DFT results

harmonic transition-state theory on RPBE//rev-vdW-DF2 predicts that CH3OH* → CH3O* + H* on Ru(10-15) with 2.4 Me-amd per nm² (1.69 nm² cell, Me-amd: N,N'-dimethylacetamidinate) (remark: any barrier to entering the layer is left out) has a log10(reaction probability per collision from the gas) at 300 °C, site blocking by the layer ignored of -11.0.

harmonic transition-state theory on optB88-vdW//rev-vdW-DF2 gives the reaction RhCl(PF3)2* → Rh(PF3)2* + Cl* on Rh(100) (remark: the same calculation in rev-vdW-DF2 missed its lab check on barriers; it probably has a faster way to split) a log10 of the reactive sticking probability at 300 °C of 0.0.

harmonic transition-state theory on optB88-vdW//rev-vdW-DF2 predicts that the decomposition of surface-bound CH3CH2I to surface-bound CH3CHI and H on Mo(110) with 3.6 coadsorbed PF3 per nm² (1.12 nm² cell) (remark: the same calculation in rev-vdW-DF2 missed its lab check on clean surfaces' barriers; the path may rise further; any barrier to entering the layer is left out; only an estimate, as no saddle converged; further bonds break past the saddle) has a log10(reaction probability per collision from the gas) at 300 °C, site blocking by the layer ignored of -1.5.